Simulation summary

Formula & Case & Theory & Remark & Oxygen 1s binding energy minus its average over the interior of the amorphous Al2O3 lacking the defect [eV] & Initial-state part of ΔE_B(O 1s) w.r.t. the mean E_B of interior sites in amorphous Al2O3 with the defect absent [eV] & Final-state shift ΔE_FS(O 1s) vs. the mean line inside a-Al2O3 without the defect [eV] \\
\hline
Al2O3/Al0.25Ga0.75N(0001) interface & O atom (bonded to 3 Al at 1.74 to 1.97 Å; 1.1 Å from the defect's centre; 4.7 Å into the amorphous Al2O3 from the interface at the N face (000-1) of Al0.25Ga0.75N) at an O vacancy (charge +2; 3.9 Å into the amorphous Al2O3 from the interface at the N face (000-1) of Al0.25Ga0.75N) in a stack & PBEsol ΔSCF on HSE06 geometries & atoms' shifts narrowly missed their lab check; one small model of the interface; the glass has partly ordered; includes a wider rearrangement of the stack; atoms move off their sites & 1.08 & 1.03 & 0.05 \\